orthorhombic C4H11NO2Se (No. 31) (keeping the C4H11NO2S lattice) was studied in DSH, where its computed energy band gap equals 8.2 eV.